## near-interfacial oxygen vacancy in the Al2O3/Ge(001) system, in amorphous Al2O3, 1.4 Å from interface 1 (Al2O3 on the top Ge(001) surface), site bonded to 1 Al and 1 Ge
HSE06 results
remark: one site in one model; includes a wider rearrangement of the stack; not converged with the cell's size; a lower structure may be missing; this method missed its lab check
thermodynamic transition level ε(+2/0) relative to the Ge valence band maximum: 0.03 eV
depth of the (+2/0) transition level below the Ge conduction band edge: 0.64 eV
+2/0 CTL referenced to the VBM of amorphous Al2O3: 2.31 eV
trap depth below the conduction band of amorphous Al2O3, +2/0 transition: 3.13 eV

## Ge dangling bond with two Ge and one O back bonds near the Ge(001)/HfO2 interface, distance from interface 2 0.3 Å, within Ge, underside (001) face adjoining HfO2
r²SCAN results
remark: one site in one model; one charge is only metastable; the same calculation in HSE06 failed its lab check on Si and SiC
thermodynamic transition level ε(+1/0) relative to the Ge valence band maximum: -0.43 eV
thermodynamic transition level ε(0/-1) relative to the Ge valence band maximum: -0.15 eV